Simulation summary

Crystal  Symmetry  System  Theory  Remark  Result
HfO2(-111) (monoclinic, hydroxylated, 2.3 terminal OH nm⁻² + 2.3 bridging OH nm⁻²)  -  Cl atom (in Cl2HHfO; bonded to Hf) of the adsorbed product of the step O-HfCl3* + H2O → O-HfCl2(OH)* + HCl (earlier: HfCl4 binds at O-H and loses Cl as HCl), coverage 0.76 per nm²  r2SCAN on r2SCAN+rVV10 geometries  the product may have lower forms  Q_Bader of Cl (ground state) -0.65 e; atoms-in-molecules (AIM) charge on Cl with the core vacancy present and its charge counted 0.10 e; core-hole-induced increase in the adsorbate's Bader electron count (overestimates CT) 0.23
lone Mo adatom on an W-doped Mo(110) surface (1/4 of top-layer sites substituted)  -  -  transition-state theory on PBEsol with r2SCAN+rVV10's prefactor  not checked against measurements; the added element's arrangement is assumed  single-path hopping rate in the most favorable direction at 25 °C 9.2 s⁻¹; single-path hopping rate in the most favorable direction at 100 °C 1700 s⁻¹; single-path hopping rate in the most favorable direction at 250 °C 680000 s⁻¹; single-path hopping rate in the most favorable direction at 400 °C 1.9e+07 s⁻¹
tetragonal MoSi2  I4/mmm, No. 139  gallium on the silicon sublattice at the (110) stacking fault, with a shift of 1/4[1-11]  r²SCAN  -  QTAIM charge of Ga in the site adjacent to the fault plane 0.14 e; d_min(Ga–X) at the site nearest the fault plane, X = any neighboring atom 2.575 Å; gallium Bader net charge away from the fault (bulk-like site) 0.14 e; distance between Ga and its closest neighboring atom, far from the fault 2.583 Å; V_rel (far from the fault) 2.5 Å³
P21/c HfO2 with 6.25% of the cations replaced by Gd, charge-balanced by O vacancies at 1.56% site concentration  -  clamped to the polar phase's (001) plane at +2% biaxial strain, in its own lowest orientation, one quasi-random Hf30Gd2O63 cell  r2SCAN+rVV10  -  volume per cation site 34.94 Å³; mean in-plane stress (tensile positive) -0.2 GPa
pristine Al(111)  -  C atom (bonded to 3 H and N; one of 2 alike) of intact adsorbed SiMe3(NMe2), coverage 0.91 per nm²  r2SCAN on r2SCAN+rVV10 geometries  -  Q_Bader of C (ground state) 0.26 e
bare W(110) surface  -  reaction [C4H12NSi]* + MoCp2H2 → H* + [C4H12NSi]MoH(C5H5)2* (MoCp2H2 = bis(cyclopentadienyl)dihydridomolybdenum) at a full inhibitor layer of bis(dimethylamino)dimethylsilane (bound by SiMe2(NMe2)2 → SiC4H12N* + C2H6N*; 1.3 per nm²), 1.48 nm² cell  rev-vdW-DF2//r2SCAN+rVV10  not checked against measurements; from a constrained structure, not a true saddle  energy of the transition state with respect to the separated reactants 2.23 eV; activation energy from the adsorbed state 2.83 eV
non-crystalline In–Ga–Zn oxide with [In]:[Ga]:[Zn] = 10:1:1  -  O atom (neighbours Zn at 1.98 Å (which has 5 O), In at 2.19 Å (5 O), In at 2.24 Å (6 O), In at 2.37 Å (6 O); 2.38 Å from the defect) at an O vacancy (charge +2; the missing O was bonded to 2 In and 1 Zn; nearest metals In at 2.1 Å, Zn at 2.2 Å, In at 2.6 Å, In at 3.3 Å and In at 3.4 Å)  r²SCAN  such values missed their lab check; a learned potential made the glass  ¹⁷O quadrupole coupling C_Q (eQV_zz/h) 3.66 MHz; asymmetry parameter η of the electric field gradient tensor 0.83
underdense amorphous InGaZnO4 of density 4.75 g/cm³  -  O atom (neighbours Zn at 1.85 Å (which has 3 O), Zn at 1.91 Å (4 O), In at 2.08 Å (6 O)), defect-free, quenched sample 2, 1 eV broadening, energy scale calibrated to ZnO's measured peak  r2SCAN with half a core hole  such values missed their lab check; a learned potential made the glass  oxygen K-edge XAS onset (0.25 Mb cross-section threshold) 531.27 eV; centre of gravity of the oxygen K-edge X-ray absorption spectrum over 528–548 eV 538.69 eV; O K-edge XANES peak energy (peak 1 of 3) 534.1 eV; energy of the 2nd of 3 maxima in the oxygen K-edge X-ray absorption spectrum 536.4 eV; energy of the 3rd of 3 peaks in the O K-edge XAS spectrum 541.2 eV
MFM capacitor at V = 0 (film: Pca21 Hf0.5Zr0.5O2 (001), both electrodes: Al (110))  -  8 cation planes thick, ordered alloy, fcc Al strained to fit the film, abrupt single-domain model, polarization counted from cubic fluorite, planes counted from the interface that the polarization points away from  r2SCAN+rVV10  not checked against measurements; the electrode is strained by up to 6.9%; an electrode reconstructed  polar cation–anion off-centring along the film normal in cation layer 2 0.29 Å; polar cation–anion off-centring along the film normal in cation layer 3 0.30 Å; polar cation–anion off-centring along the film normal in cation layer 4 0.30 Å; polar cation–anion off-centring along the film normal in cation layer 5 0.31 Å; polar cation–anion off-centring along the film normal in cation layer 6 0.31 Å; polar cation–anion off-centring along the film normal in cation layer 7 0.31 Å
polar orthorhombic (Pca21) HfO2 with In on 6.25% of the cation sites and compensating vacancies on 1.56% of the O sites  -  (111) film at -2% biaxial strain, one quasi-random Hf30In2O63 cell, single domain, axis 1 the long one and 3 along the polarization as counted from fluorite  r²SCAN  not checked against measurements  elastic tensor component C11 416 GPa; elastic tensor component C22 419 GPa; elastic tensor component C33 419 GPa; elastic tensor component C23 146 GPa; elastic tensor component C13 135 GPa; elastic tensor component C12 172 GPa
sinoite (Si2N2O)  -  F_O-V_Si complex, charge -2, spin 1/2, about C1 symmetry, nucleus: N with 3 Si at 1.72 to 1.76 Å, 2.63 Å from the atom with the most spin  r2SCAN on HSE06 geometries  -  ¹⁴N nuclear quadrupole coupling constant -2.06 MHz; integrated spin magnetization in the atom's Voronoi volume 0.051 electrons
the 180° domain wall on (100) in tetragonal PbTiO3  -  at -1% biaxial strain across the polar axis  HSE06 on r2SCAN+rVV10 geometries  not checked against measurements  σDW 294.7 mJ/m²
amorphous In-Ga mixed oxide with a molar In-to-Ga ratio of 1:1  -  O atom (bonded to 2 In and 1 Ga; 1.60 Å from the defect) at interstitial H (charge +1; as a hydroxyl; nearest metals Ga at 2.5 Å, Ga at 2.7 Å, In at 2.7 Å, In at 2.7 Å and Ga at 2.8 Å)  r²SCAN  such values missed their lab check; a learned potential made the glass  ¹⁷O quadrupole coupling C_Q (eQV_zz/h) 2.96 MHz; asymmetry parameter η of the electric field gradient tensor 0.89
HF/α-cristobalite SiO2(101) with 4.9 Cl nm⁻²  -  coverage 0.61 per nm², intact  r2SCAN+rVV10  -  adsorption-induced deformation energy of the surface 0.04 eV; ΔE_def of the adsorbate 0.00 eV; interaction energy between the distorted adsorbate and distorted surface -0.32 eV; nonlocal dispersion component of E_ads -0.10 eV; ΔE_ZPE on adsorption 0.06 eV; highest-frequency harmonic mode of the adsorbate 3854 cm^-1
Si-Cl hydrolysis (aq., HF-assisted, SiH2(SiH3)-Cl cluster for post-halogen-etch Si)  -  3 further explicit waters, etchant at 1 mol/L, associative path  ωB97M-V/C-PCM//B3LYP-D4  this method missed its lab check; rough, as its top isn't a saddle  Gibbs free energy of activation ΔG‡ at 25 °C for the greatest climb from the reactants or any previously reached minimum 40.0 kJ mol⁻¹; log10 of the reaction rate per bond in 1/s from the Eyring equation at 25 °C with 1 M etchant 5.8
otherwise H-covered 4H-SiC(11-20)  -  reaction PH2* → PH* + H* (decomposition of an adsorbed fragment; the group's H moves to a surface C atom that is bonded to its site) at two bonded surface atoms (Si-PH2 and bare C), 1.07 nm² cell  transition-state theory on r2SCAN+rVV10  this method missed its lab check on barriers  log10[k(1100 °C)/s⁻¹] 9.5; log10[k(1350 °C)/s⁻¹] 10.0; log10[k(1600 °C)/s⁻¹] 10.4
fluorinated wurtzite ZnO(10-10), with 11.9 F per nm²  -  reaction Zn* + F* + Hacac(g) → Zn(acac)* + HF(g) at a top Zn atom (originally bonded to 4 F and 1 O), 1.34 nm² cell  ωB97M-V//r2SCAN+rVV10  not checked against measurements; the surface is metastable, as it has a lower form  reaction energy of the ligand's uptake -0.85 eV
the reaction CH3C(C)C(C)CH* → CH2C(C)C(C)CH* + H* on Ru(10-11)  -  -  rev-vdW-DF2  not checked against measurements  reaction energy with each species adsorbed separately -0.25 eV
gas-phase reaction InF3(NMe3) → InF3 + NMe3  -  -  PBE0-D3(BJ)  this method missed its lab check  DH_298 (bond dissociation enthalpy) 157.1 kJ mol⁻¹; ΔS(298 K, 1 bar) for the reaction 157 J/(mol K)
Al0.75Sc0.25N (wurtzite), Mg content 4.17% and Hf content 4.17% of cation sites  -  stress-free, one quasi-random Al32Sc12Hf2Mg2N48 cell  r2SCAN+rVV10  this method missed its lab check  ε∞,⊥ 4.92; high-frequency dielectric constant parallel to the c axis 5.16
Si3H8* ⟶ SiH3SiH2SiH2* + H* dissociation on the mixed Ru/Si-terminated (110) facet of RuSi (CsCl type)  -  -  rev-vdW-DF2  this method missed its lab check; the surface itself rearranges; it probably has a faster way to split  saddle-point energy with respect to the gaseous reactant -3.13 eV
tetragonal (P42/nmc) Hf0.5Zr0.5O2:Sc with Sc at a cation-site fraction of 12.5% and compensating V_O at an O-site fraction of 3.12%  -  clamped to the polar phase's (111) plane at +2% biaxial strain, in its own lowest orientation, one quasi-random Hf14Zr14Sc4O62 cell  r2SCAN+rVV10  the tetragonal cell is distorted, and is tetragonal only on average  ECN of O 3.4; average bond length lav of O 2.142 Å
an O vacancy near the interface of amorphous HfO2 on amorphous In3GaZn2O8  -  3.9 Å into the amorphous In3GaZn2O8 from interface 2, at a site bonded to 4 In  r²SCAN  one site in one model; shallow levels aren't counted; the defect moves or rebonds away from this site; a lower structure may be missing  most stable charge state over the full EF range of the a-In3GaZn2O8 bandgap 2 e
orthorhombic IrSi  Pnma, No. 62  O bound to the Ir vacancy, O next to 2 Si and 1 Ir, including the vacancy's formation, O taken from H2O with release of H2, removed Ir referred to the pure element  RPBE on rescaled r2SCAN geometries  not checked against measurements  energy of solution ΔE_sol (ZPE not included) 2.33 eV; dissolution energy with r2SCAN zero-point correction 2.13 eV
reaction Pt(MeCp)(CH3)* → Pt(CH3)* + (MeCp)* on Si-terminated PtSi(011) (axes b < a < c)  -  -  r2SCAN+rVV10//rev-vdW-DF2  the same calculation in rev-vdW-DF2 missed its lab check; the saddle has no imaginary mode on a rigid slab  activation energy from the adsorbed reactant 0.16 eV
elementary step CCH2CHC* + O* → CCHCHC* + OH* on Ir(211)  -  -  harmonic transition-state theory on RPBE//rev-vdW-DF2  -  log10 of the forward rate constant in site⁻¹ s⁻¹ at 200 °C and unit coverages -2.3; log10 of the forward rate constant in site⁻¹ s⁻¹ at 300 °C and unit coverages 0.4; log10 of the forward rate constant in site⁻¹ s⁻¹ at 400 °C and unit coverages 2.3; base-10 logarithm of the per-site reverse rate constant in s⁻¹ at 300 °C and unit coverages 1.0
a-Al2O3 with 7.2 F/nm²  -  reaction F* + aniline → NHPh* + HF, 1.11 nm² cell  rev-vdW-DF2//r2SCAN+rVV10  r2SCAN+rVV10 missed its lab check on barriers; includes a rearrangement of the surface; one patch of a glass that a learned potential made; the slab has a lower form  activation energy from the adsorbed state 2.23 eV
AlB2-type ScB2  -  (0001) top surface, current along [11-20], single crystal with fully diffuse surfaces  r2SCAN + a Boltzmann size-effect model  not checked against measurements; its bulk resistivity comes from a calculation that missed its lab check  295 K resistivity of a 5 nm-thick film 16.1 μΩ·cm; 295 K resistivity of a 10 nm-thick film 12.3 μΩ·cm; 295 K resistivity of a 20 nm-thick film 10.3 μΩ·cm
oxygen vacancy with incorporated nitrogen near the interface between amorphous Al2O3 and the amorphous InGaZn4O7 beneath it  -  0.2 Å into the amorphous Al2O3 from interface 1  HSE  one site in one model  total spin moment in charge state 0 1 μB; shortest interatomic distance from the N atom to a bonded neighbour, Ga, charge state 0 1.91 Å; net atomic charge on the N atom from IAO population analysis, charge state 0 -0.95 e; largest atomic Hirshfeld spin population, on N, charge state 0 0.62 μB
the gas-phase dissociative electron attachment e⁻ + CFCl3 → CFCl2⁻ + Cl  -  -  ωB97M-V//ωB97X-D3(BJ)  not checked against measurements  thermochemical onset at 0 K 1.17 eV
the gas-phase dissociative electron attachment e⁻ + BMe2(NHMe) → BMe2 + NHMe⁻  -  -  PBE0-D3(BJ)//ωB97X-D3(BJ)  not checked against measurements  thermochemical onset at 0 K 5.13 eV
the gas-phase dissociative electron attachment e⁻ + PMe2Ph → PMe2⁻ + Ph  -  -  PBE0-D3(BJ)//ωB97X-D3(BJ)  not checked against measurements  thermochemical onset at 0 K 2.99 eV